InGa2B2As5 (Imm2); LDA (remark: doubtful: it includes the strain energy of another functional's geometry); energy relative to the composition-weighted average of InGa4As5 and InB4As5 in their Imm2 forms: 58.82 meV/atom